DFT results

HSE06 on r2SCAN geometries run on amorphous gallium-zinc oxide (2:1 Ga:Zn), O atom (bonded to 1 Ga and 2 Zn; 2.98 Å from the defect) at interstitial H (charge -1; as H on metal; nearest metals Ga at 1.6 Å, Zn at 1.8 Å, Zn at 3.0 Å, Ga at 3.4 Å and Ga at 3.4 Å) (remark: such values missed their lab check; a learned potential made the glass; usually not the lowest form at this charge) finished: ¹⁷O quadrupole coupling constant (C_Q) = 5.56 MHz